DFT results

Crystal & System & Functional & Remark & Transition level above valence band of amorphous InGaZnO4 (+3/+2) [eV] & Transition level above valence band of amorphous InGaZnO4 (+2/0) [eV] \\
\hline
O vacancy plus added NH near the interface between amorphous SiO2 and the amorphous InGaZnO4 beneath it & d_int = 0.3 Å (in a-SiO2, from interface #1) & HSE06 & one site in one model; the passivant doesn't stay bonded at the defect; includes a wider rearrangement of the stack; this method missed its lab check & 1.28 & 1.76 \\